{"compound": "CrAmS3", "space_group": "Pnma, no. 62", "method": "r²SCAN", "average volume per atom [Å3/atom]": 18.9}